When Mg<sub>16</sub>Cr<sub>7</sub>N<sub>24</sub>Se (No. 6) is calculated with hybrid DFT (HSE06), the calculated band gap is 0.7 eV.

When Hf<sub>2</sub>Zr<sub>2</sub>N<sub>3</sub> (No. 166) is calculated with DFT (r2SCAN), the calculated band gap is 0.0 eV.

In experiments on PbBi2Se4 (R-3m), the band gap is 0.32 eV. When PbBi<sub>2</sub>Se<sub>4</sub> (No. 166) is calculated with G0W0 with spin-orbit coupling, the calculated band gap is 0.3 eV.

When tetragonal lead tellurite is calculated with hybrid DFT (HSE06), the calculated band gap is 3.7 eV.

We ran hybrid DFT (HSE06) on Lu<sub>2</sub>TiO<sub>5</sub> (No. 63) and found that its calculated band gap is 4.8 eV.

When LiCa<sub>4</sub>B<sub>3</sub>N<sub>6</sub> (No. 229) is calculated with an optimally tuned hybrid, the calculated band gap is 4.1 eV.

We ran DFT (r2SCAN) on Zr5PdSb3 (P63/mcm) and found that its calculated band gap is 0.0 eV.

When Mg<sub>4</sub>CdSe<sub>5</sub> (No. 156) is calculated with r2SCAN+rVV10, the calculated band gap is 2.1 eV.